DFT results

Q: What does GGA-PBEsol give for a (100) slab of HfGeSe (space group P4/nmm) (14.7 Å thick)?
A: The E_surf is 1.38 J m⁻².

Q: What does DFT-LDA give for a (112̄0) slab of Ga₂Ni₂ScLa (space group P3̄m1) (8.5 Å thick) (remark: doubtful: it includes the strain energy of another functional's geometry)?
A: The E_surf is 1.59 J m⁻².

Q: What does MACE-MPA-0 (machine-learned potential) give for a (001) slab of Ti₂HfGeO₈ (space group Immm) (9.8 Å thick)?
A: The E_surf is 0.68 J m⁻².

Q: What does SCAN+rVV10 give for a (101) slab of Rh₂CsAs₂ (space group I4/mmm) (7.7 Å thick) (remark: doubtful: it includes the strain energy of another functional's geometry)?
A: The E_surf is 1.03 J m⁻².

Q: What does r²SCAN give for a (010) slab of HgCd₄Se₂Te₃ (space group R3m) (6.7 Å thick)?
A: The E_surf is 0.28 J m⁻².

Task: estimate the r²SCAN result for a (100) slab of AuHfN (space group I4/mmm) (5.8 Å thick).
Answer: E_surf 1.57 J m⁻²

Q: What does r²SCAN give for a (010) slab of GaAuAg₂F₆ (space group C2/m) (8.5 Å thick)?
A: The E_surf is 0.33 J m⁻².

Task: estimate the GGA-PBEsol result for a (100) slab of Cu₄Au₂Pt₃ (space group C2/m) (16.0 Å thick).
Answer: E_surf 1.91 J m⁻²